{"formula": "Al2CO", "sg": "P-6m2", "case": "neutral Al vacancy (next to 3 C and 2 O), 32-atom cell", "xc": "HSE06", "remark": "doubtful", "net spin magnetic moment per cell [μ_B]": 0.500, "highest spin magnetic moment among all atomic sites [μ_B]": 0.063}
{"formula": "N3 Ti2 Zr1", "sg": "No. 139", "case": "substitutional W impurity at the Ti site (W_Ti), 1/10 substitution", "xc": "LDA", "DOS near EF (about ±0.4 eV) [states/eV per atom]": 0.407}